{"compound": "gallium monoxide (GaO)", "space_group": "No. 58", "method": "r²SCAN+rVV10", "formation energy [eV per atom]": -1.75}
{"compound": "La₂MnGa₁₀", "space_group": "No. 139", "method": "DFT-PBEsol", "net spin moment [μ_B/atom]": 0.18}
{"compound": "Ba4TiIr2O12", "space_group": "R-3m", "system": "(0001) surface", "method": "DFT (r2SCAN)", "E_vac − E_VBM [eV]": 4.22}
{"compound": "Be2(BO3)(NO3)", "space_group": "Pma2", "method": "DFT (r2SCAN)", "mean atomic volume [Å^3/atom]": 10.8}